* Mg2LaGdSc4Pt4 (C2/m): PBEsol density 8.761 g/cm³, mean distance to the nearest neighbour 2.806 Å, lattice constant a 15.29 Å, lattice constant b 4.700 Å, lattice constant c 8.113 Å, β of the conventional cell 122.0 °